Compound & Symmetry & Method & vib. free energy (50 K) [meV atom⁻¹] & vib. free energy (100 K) [meV atom⁻¹] & vib. free energy (200 K) [meV atom⁻¹] & vib. free energy (298 K) [meV atom⁻¹] & vib. free energy (600 K) [meV atom⁻¹] & vib. free energy (1000 K) [meV atom⁻¹] \\
\hline
MgIn2Te4 & #166 & r2SCAN+rVV10 & 20 & 12 & -17 & -58 & -227 & -511 \\
BaY2O4 & Fd-3m & DFT-r2SCAN & 52 & 50 & 38 & 17 & -84 & -276 \\
SnP2O7 & #14 & DFT-r2SCAN & 97 & 96 & 89 & 76 & 6 & -138 \\
CaPtIrO6 & #163 & DFT-r2SCAN & 70 & 68 & 59 & 44 & -40 & -206 \\
EuI2 & P21/c & r2SCAN+rVV10 & 11 & 0.0 & -37 & -87 & -284 & -605 \\
PbBiVO5 & #2 & DFT-r2SCAN & 57 & 53 & 37 & 13 & -100 & -305 \\
In2GeS & #122 & r2SCAN+rVV10 & 28 & 22 & -1 & -35 & -182 & -437 \\
La2ScAlS6 & #14 & DFT-r2SCAN & 38 & 35 & 19 & -7 & -128 & -347 \\